Calculated properties

Ta2NbCN2 in Pm by MACE-MPA-0 (machine-learned potential) (remark: without LO-TO splitting) → highest optical phonon frequency at Γ 566 cm-1
herzenbergite (SSn) by DFT-LDA (remark: without LO-TO splitting) → highest optical phonon frequency at Γ 276 cm-1